DFT results

GeSi2C2Sn (I-4m2), neutral Si vacancy, 30-atom cell; r2SCAN; largest displacement magnitude among host-lattice atoms: 0.489 Å
Al2NP (R3m), neutral P interstitial (P_i), 28 atoms/cell; PBE; largest displacement magnitude among host-lattice atoms: 1.100 Å
Pb2ZrTiO6 (P4mm), neutral O vacancy (VO) (next to 1 Zr), 30 atoms/cell; PBE; largest displacement magnitude among host-lattice atoms: 0.600 Å
ordered MoS1.5Se0.5 (P3m1), neutral interstitial F (F_i), 24 atoms/cell; PBE+D3(BJ); largest displacement magnitude among host-lattice atoms: 0.199 Å
SnS2 (Fd-3m), neutral H interstitial, 24-atom cell; PBEsol; largest displacement magnitude among host-lattice atoms: 0.177 Å
fcc Cu, neutral interstitial H (H_i), 27 atoms/cell; r2SCAN; largest displacement magnitude among host-lattice atoms: 0.040 Å
WCrO4 (P-421m), neutral Li interstitial, 24-atom cell; PBEsol; largest displacement magnitude among host-lattice atoms: 0.151 Å
CuCrS2 (R3m), neutral H interstitial, 28-atom cell; r2SCAN; largest displacement magnitude among host-lattice atoms: 0.408 Å